Simulation summary

At the HISS level, W2MoCo3 (space group Pmm2) (-1.2% biaxial strain in the (010) plane) (remark: doubtful: the k-mesh, or the interpolation on it, may be too coarse) shows a DOS within ~0.2 eV of EF of 0.554 states/eV per atom.

According to MS0, Sb2Au2Sn (space group P3m1) has a DOS within ~0.2 eV of EF of 0.483 states/eV per atom.